First-principles data

| Formula | Symmetry | Method | Result |
|---|---|---|---|
| RhS$_{8}$Sn$_{4}$ | R$\bar{3}$m | r²SCAN | orbital-resolved DOS at E$_{F}$ for Rh 4d (eV⁻¹ per Rh atom) 1.00; orbital-resolved DOS at E$_{F}$ for Sn 5s (eV⁻¹ per Sn atom) 0.080; orbital-resolved DOS at E$_{F}$ for Sn 5p (eV⁻¹ per Sn atom) 0.14; orbital-resolved DOS at E$_{F}$ for S 3p (eV⁻¹ per S atom) 0.12 |
| C$_{6}$H$_{4}$BaN$_{2}$O$_{5}$ | P$\bar{1}$ | r²SCAN+rVV10 | energy above the convex hull 395 meV atom⁻¹; atomization energy per atom 5.22 eV atom⁻¹; D$_{calc}$ 2.62 g/cm^3 |
| NaPuS2 | R-3m | r²SCAN | electron effective mass in the ab plane 7.7 m_0 |
| Al$_{7}$SnSr$_{2}$ | P$\bar{4}$m2 | r²SCAN | D(E$_{F}$) with spin-orbit interaction 0.24 per eV per atom |